Q: What does RPA+ on r2SCAN's orbitals give for nickel diffusing interstitially in SiGe (ordered zinc-blende, neutral charge state)?
A: The energy barrier for migration in three dimensions is 0.32 eV.